Computed values

Task: estimate the RPBE on rescaled r2SCAN geometries result for the I_i defect in copper (Fm-3m) (I pushes one Cu aside and takes its lattice position, I2 atmosphere at 1 bar, barring compound formation) (remark: not checked against measurements; the small cell strains the interstitial, raising its energy).
Answer: log₁₀ ceq (dissolved I atoms per host atom, T = 100 °C) -80.4, log₁₀ ceq (dissolved I atoms per host atom, T = 400 °C) -46.1 and log₁₀ ceq (dissolved I atoms per host atom, T = 800 °C) -30.1